compound  symmetry  system  theory  remark  result
the aqueous equilibrium [Ni(NH2OH)(H2O)5]²⁺ + NH2OH ⇌ [Ni(NH2OH)2(H2O)4]²⁺ + H2O  -  ligand, in any protonation state: hydroxylamine  ωB97M-V/SMD//B3LYP-D4 with no outer waters  this method missed its lab check; the method's mean absolute error on like measurements is 8.1 log units  binding constant expressed as log10 K at 25 °C 2.6; Δ_rG° at 25 °C -14.8 kJ/mol
W  Pm-3n  Co migration by the interstitial mechanism  r²SCAN  not checked against measurements; activation energies built on it missed their lab check  activation energy for migration in three dimensions 0.62 eV